MoSi2 (I4/mmm), V_Mo-V_Si divacancy by RPBE (remark: not checked against measurements; uses lower magnetic states in which it wasn't relaxed; may not be converged with the cell's size) → binding energy (positive if they attract) (Si vacancy and Mo vacancy) 0.58 eV